Simulation summary

rev-vdW-DF2 predicts that the reaction Ru(CH3)Cp(CO)2* + O* → Ru(CH3)Cp(CO)* + CO2* on Ru(0001) (remark: a lower path, on which other bonds change too, may exist) has a dTS(Ru-C), breaking bond of 2.04 angstrom, a C-O bond length in the transition state (forming bond) of 1.70 angstrom, an absolute value of the transition-state imaginary frequency, frozen slab of 424 cm^-1, a net Bader charge of the adsorbate at the transition state of -1.35 e and a ΔZPE‡ (forward) of -0.02 eV.